{"formula": "α-GaPO4", "sg": "P3121", "case": "Zn on Ga's site", "xc": "r2SCAN with HSE06 band edges", "remark": "further charges may be stable", "number of singly occupied orbitals in the 0 charge state": 1, "number of singly occupied orbitals in the -1 charge state": 0.00}